[PBE+D3(BJ)] BiSbSe3 (C2/m), sheet, 2 layers: electron affinity χ = 4.89 eV
[r²SCAN] BaFe2P2O8(100) surface (No. 2), film 12.1 angstroms in thickness: electron affinity χ = 4.09 eV
[PBE] GeSi2C2Sn(010) surface (No. 8), film 6.9 angstroms in thickness: electron affinity χ = 4.44 eV
[PBE] SnSi (Pmma), (100) surface, 8.4 Å film, hydrogen-capped: electron affinity χ = 3.52 eV